monoclinic TlSbTeSe (Pm)
functional: r2SCAN+rVV10
cell volume per atom: 31.4 A^3/atom

monoclinic Sc2ClF5 (P2/m)
functional: HSE06 hybrid DFT
calculated band gap: 6.10 eV